First-principles data

## a free-standing (110) film of 8 cation layers cut from polar orthorhombic (Pca21) ZrO2, polar axis c, at -1.5% biaxial strain, bare
r2SCAN+rVV10 results
remark: not checked against measurements
⟨d_bond⟩ in cation layer 1 from the surface (both faces averaged): 2.069 Å
⟨d_bond⟩ in cation layer 2 from the surface (both faces averaged): 2.131 Å
⟨d_bond⟩ in cation layer 3 from the surface (both faces averaged): 2.134 Å
⟨d_bond⟩ in cation layer 4 from the surface (both faces averaged): 2.137 Å

## gas-phase reaction AlF3 → AlF2 + F
PBE0-D3(BJ) results
remark: not checked against measurements
bond-breaking enthalpy at 298 K: 616.8 kJ mol⁻¹
reaction entropy at 298 K and 1 bar: 147 J/(mol K)

## alpha-Al2O3 (space group R-3c), Zn-C pair (Zn(Al)–C(Al)), charge 0, C1 symmetry, local vibrational mode: the highest of 3
r2SCAN results
remark: its lab check passed, but had no case like this
harmonic frequency: 1475 cm-1
ω_harm (¹²C → ¹³C at the defect's C): 1432 cm-1
¹⁸O-labelled mode wavenumber in the harmonic approximation (label replacing one ¹⁶O at 1.27 Å from the C of the defect): 1460 cm-1

## a-InGaZnO4 (low density, 4.75 g/cc), In atom (bonded to 5 O; 3.41 Å from the defect) at an O vacancy (charge +2; the missing O was bonded to 2 In and 1 Ga; nearest metals Ga at 1.7 Å, In at 2.5 Å, In at 2.7 Å, Zn at 3.1 Å and In at 3.4 Å)
r2SCAN results
remark: not checked against measurements; a learned potential made the glass; without the cell's charged background, about 0.2 eV higher per unit of positive charge; with the core hole its sign may differ
initial-state chemical shift of the In 1s binding energy from its mean in the defect-free film: 0.35 eV
ΔEB(In 1s, initial state) with respect to the same site in the defect-free cell: 0.31 eV

## bilayer of a-ZrO2 on top of a-Al2O3, O atom (bonded to 3 Zr at 2.08 to 2.31 Å; 5.2 Å from the defect's centre; 4.5 Å into the amorphous ZrO2 from the interface) at an O vacancy (charge +1; spin moment 1 μB; 1.7 Å into the amorphous ZrO2 from the interface) in a stack
HSE06 results
remark: one small model of the interface; includes a wider rearrangement of the stack; the carrier is trapped on other atoms nearby
O IAO charge (ground state): -0.83 e

## ferroelectric orthorhombic (Pca2_1) HfO2 with 1.56% uncompensated oxygen vacancies (per O site), (111) film, biaxial misfit strain -2%, Hf32O63 computational cell, one domain, axis 1 longest, P defined relative to fluorite and pointing along axis 3
r2SCAN results
remark: not checked against measurements
elastic constant C11: 442 GPa
elastic constant C22: 428 GPa
elastic constant C33: 403 GPa
elastic constant C23: 143 GPa
elastic constant C13: 137 GPa
elastic constant C12: 182 GPa

## H-passivated Si(111) (initially one H per top-layer Si) with HCl added at a coverage of 1.7 nm⁻², recoil ejection of Cl from the surface, Cl atom 0.26 Å below the topmost atom, with 1 Cl-Si bond to the surface, recoil along the outward surface normal, 1.15 nm² cell, 0 K
HSE06 on r2SCAN geometries results
remark: the same calculation in r2SCAN missed its lab check on differences between elements' cohesive energies
ΔE for removal of neutral Cl to infinity (all atoms frozen): 4.16 eV

## a-HfO2 (6.7 OH/nm²) with 6.7 HCl/nm² adsorbed, reaction HCl(g) → HCl(surface, split or whole), periodic surface cell, 1.20 nm² in area
rev-vdW-DF2//r2SCAN+rVV10 results
remark: not checked against measurements; a rebuilt layer, which a real surface needn't reach; one patch of a glass that a learned potential made
coverage-averaged reaction energy, 0 → this coverage: -0.99 eV
average ΔE of reaction over the coverage range from 5.0 per nm² to the present coverage: -0.65 eV

## SiCl4 on the Ni/Si-terminated NiSi(010) surface (b < a < c setting)
detailed balance with unit sticking on optB88-vdW//rev-vdW-DF2 results
remark: the same calculation in rev-vdW-DF2 missed its lab check on binding energies
log10(k_des/s⁻¹) at 200 °C: 10.9
log10(k_des/s⁻¹) at 300 °C: 11.6
log10(k_des/s⁻¹) at 400 °C: 12.1

## β-CuSe, relaxed using the r2SCAN functional, a the shortest axis and c the longest
PBEsol results
⟨vF⟩: 5.10 ×10⁵ m/s

## Au adatom on free-standing 1L 1H-WS2 with a V_W + 3V_S defect complex of adjacent sites, cut from the upper face
rev-vdW-DF2 on r2SCAN+rVV10 geometries results
remark: not checked against measurements; from below, a trap on the path costs more to leave; leaving the opening costs more
Ea for penetration of the sheet from above, from the landing site: 0.41 eV
crossing barrier from the lower face to the upper face, with the landed adatom as initial state: 0.32 eV

## D022 TaPd3 (space group I4/mmm)
RPBE results
remark: not checked against measurements
(ρ₀λ)_a, constant mean free path: 14.0 ×10⁻¹⁶ Ω m²
ρλ along the c axis at constant λ: 18.9 ×10⁻¹⁶ Ω m²
direction-averaged ρ₀λ product (constant mean free path approximation): 15.3 ×10⁻¹⁶ Ω m²

## reaction cyclo[C(CCH)CHCHCHCHCH]* → cyclo[C(CCH)CCHCHCHCH]* + H* on Mo(110) precovered with 10.7 O per nm², slab area 1.12 × 10⁻¹⁴ cm² per cell
rev-vdW-DF2 results
remark: this method missed its lab check on clean surfaces' barriers; the layer has a lower arrangement that the search missed; the layer rearranges into a higher form than its reference, and a lower one may exist; any barrier to entering the layer is left out
ETS relative to the gas-phase reactant: -2.30 eV

## F solute at the Σ5(310)[001] STGB in fcc Cu, 0.81 nm² per solute atom
r2SCAN results
remark: this method missed its lab check
E_seg at the most favorable segregation site, relative to a substitutional site in bulk Cu (negative if bound): -1.10 eV

## the gas-phase dissociative electron attachment e⁻ + AlH3(NHMe2) → AlH2(NHMe2)⁻ + H
ωB97M-V//ωB97X-D3(BJ) results
remark: not checked against measurements
thermochemical onset at 0 K: 3.44 eV

## zinc-blende ZnSe (space group F-43m), N on Se's site next to interstitial H, charge 0, C3v symmetry, local vibrational mode: the 4th highest of 4
r2SCAN results
H→D isotope shift of the defect's harmonic vibrational frequency: -10.0 cm-1
harmonic isotopic frequency ratio ω_H/ωD (D substituted for the H atom of the defect): 1.026
harmonic ¹⁴N → ¹⁵N isotope shift for the defect N atom: -10.3 cm-1

## the reaction CH3CH2CH2* → CH3CHCH2* + H* on Rh(211)
harmonic transition-state theory on r2SCAN+rVV10//rev-vdW-DF2 results
remark: the same calculation in rev-vdW-DF2 missed its lab check on barriers; the slab's lower magnetic state isn't used
log10 k_fwd (s⁻¹) at 200 °C: 12.9
log10 k_fwd (s⁻¹) at 300 °C: 12.8
log10 k_fwd (s⁻¹) at 400 °C: 12.8
base-10 logarithm of the per-site reverse rate constant in s⁻¹ at 300 °C and unit coverages: 6.8

## decomposition of adsorbed Rh(C2H5)Cl2 to adsorbed RhCl2 and adsorbed C2H5 on Al/Rh-terminated RhAl(110)
r2SCAN+rVV10//rev-vdW-DF2 results
remark: the same calculation in rev-vdW-DF2 missed its lab check
Ea from the adsorbed reactant: 0.79 eV

## polar o-Hf0.5Zr0.5O2 with 3.12% of the cations replaced by Ba and 1.56% of the O sites left vacant as compensation, film orientation (001), biaxial strain -2%, alloy model: one Zr16Hf15BaO63 SQS, domain state: single, tensor axes: 1 = long axis, 3 = P direction from the fluorite reference
r2SCAN+rVV10 results
remark: not checked against measurements
elastic constant C11: 436 GPa
elastic constant C22: 369 GPa
elastic constant C33: 391 GPa
elastic constant C23: 136 GPa
elastic constant C13: 134 GPa
elastic constant C12: 186 GPa

## a parallel bilayer of BN sliding from Ab Bc to Ab Ca stacking, at -4% biaxial strain, sites lettered from the bottom, anions in capitals
optB86b-vdW results
remark: not checked against measurements; sensitive to the choice of valence shells
FK-model line energy of a shear stacking boundary: 0.692 eV/nm
EDW (tensile wall, FK model): 1.195 eV/nm
domain wall width w_tensile (FK model): 12.35 nm

## WF6 adsorbed on bare Ir(111), coverage 0.98 per nm², intact
rev-vdW-DF2 results
remark: the same calculation in r2SCAN+rVV10 missed its lab check
energy of adsorption, negative when adsorption is favorable: -0.28 eV

## Mo3Pd2N (space group P4132), r2SCAN structure
LAK results
product of bulk resistivity and electron mean free path, ρ₀λ, for constant mean free path: 53.2 ×10⁻¹⁶ Ω m²

## otherwise clean Ge(001)-2×1, with one Sn atom as the first atom's partner in its dimer, reaction H* + H* → H2(g) (recombinative desorption) at neighbouring atoms of two dimers in one row (Ge-H and Ge-H), 2.56 nm² cell
rev-vdW-DF2//r2SCAN+rVV10 results
remark: r2SCAN+rVV10 missed its lab check on barriers
activation barrier: 1.29 eV
Ea,rev (from adsorbed products): 0.69 eV

## dissociative electron ionisation of an isolated GeBr3I molecule giving neutral GeBr2I, Br⁺ and 2 outgoing electrons
ωB97M-V//ωB97X-D3(BJ) results
remark: not checked against measurements
thermochemical onset at 0 K: 14.63 eV

## pristine NiAl (110) facet, surface Ni atom (bonded to 6 Al and 4 Ni, and to Cl of the adsorbate; 0.2 Å below the adsorbate-free surface's top heavy atom; one of 2 alike) beside reacted GeCl4 (split into Cl3Ge (on Al and Ni) and Cl (on Al and Ni)), adsorption density 1.08 nm⁻²
r2SCAN on r2SCAN+rVV10 geometries results
remark: other products may be lower
ground-state Bader charge of Ni: -1.41 e
Ni Bader charge (core-hole state, incl. hole charge): -0.63 e
CLS_max − CLS_min for Ni 2p3/2 over like atoms (initial state): 0.05 eV

## Si–O bond cleavage in the silicon oxynitride cluster model Si(NH2)3-OSiH3 by F⁻ in aqueous solution, plus 3 explicit H2O, etchant conc. 1 M, proceeding associatively
ωB97M-V/C-PCM//B3LYP-D4 results
remark: this method missed its lab check
largest free energy barrier at 25 °C measured from the reactants or any preceding minimum: 71.4 kJ mol⁻¹
log₁₀(k_TST/s⁻¹) per bond (25 °C, [etchant] = 1 M): 0.3

## 4H-SiC (space group P6_3mc), Ge incorporated on the C sublattice, 4H, C(h) site, charge state +2, 2 unpaired electrons, free-carrier scattering neglected, defect concentration 1×10²⁰ cm⁻³
PBEsol (partly with r2SCAN force constants) + T-matrix and Boltzmann transport results
remark: the same calculation in r2SCAN missed its lab check on dopants that give free carriers; leaves out scattering by the defect's spin or reorientation; rough, as its electronic state depends on the k-points; the force constants are rough; sensitive to a small gap between the defect's levels
average defect scattering rate of 2 THz phonons from mass contrast alone: 0.45 ns⁻¹
average defect scattering rate of 3 THz phonons from mass contrast alone: 2.9 ns⁻¹
average defect scattering rate of 4 THz phonons from mass contrast alone: 14 ns⁻¹
average defect scattering rate of 6 THz phonons from mass contrast alone: 220 ns⁻¹
average defect scattering rate of 8 THz phonons from mass contrast alone: 88 ns⁻¹
average defect scattering rate of 12 THz phonons from mass contrast alone: 65 ns⁻¹

## rutile TiO2 (space group P4_2/mnm), H-vacancy pair (H(i)–Vac(Ti)), charge -3, atom: O with 1 H at 0.98 Å and 2 Ti at 1.97 to 2.01 Å, 1.0 Å from the defect
HSE06 ΔSCF on r2SCAN geometries results
remark: such values missed their lab check
O 1s core-level binding energy shift from the defect-free crystal: 1.06 eV

## V_O–F complex near the a-Al2O3/a-SiO2 interface, 0.6 Å deep in a-Al2O3, measured from interface 1
r2SCAN results
remark: one site in one model; not checked against measurements
binding energy of F relative to a free F atom (positive if bound), charge state 0 before and after binding: 4.27 eV

## Ge, O-F pair (O(i)–F(i)), at the measured lattice, charge -1, atom: O with 2 Ge at 1.79 to 1.80 Å, part of the defect
PBEsol ΔSCF on r2SCAN geometries results
remark: such values missed their lab check; one k-point can split like atoms by about 0.3 eV
ΔEB(O 1s) relative to O_i (q = 0): -0.29 eV

## reaction CHF=CF(g) → CHFC(g) + F(g), parent molecule: 1,2-difluorovinyl radical
CCSD(T)//ωB97X-D3(BJ) results
remark: not checked against measurements
dissociation energy at 0 K: 4.26 eV

## phosphosilicate glass (PSG) with P:Si = 1:8 (Si32P4O74 model), reaction P-O + H2O → P-OH + H-O of one molecule with one P-O bond, one typical scissile bond of 1.57 Å, first coordination shell of the attacked P: 4 O, of the leaving O: 1 P and 1 Si subtending 132°
r2SCAN+rVV10 results
remark: barely checked against measurements; the glass is a bond-switching model; probably about 0.2 eV too low, to judge by coupled cluster on molecules; the highest of 2 saddles; the H passes by way of another atom; a higher saddle may lie on the way
transition-state energy relative to the gas-phase molecule and pristine glass: 1.47 eV
reaction barrier measured from the molecule's most stable state beside the bond: 2.15 eV